Computed values

[r²SCAN] titanium orthosilicate (P6_3mc, #186) (remark: doubtful: the cell and its end members may not have kept one structure): mixing energy relative to SiO2 and TiO2 in the P63/mmc structure = 4.906 meV per atom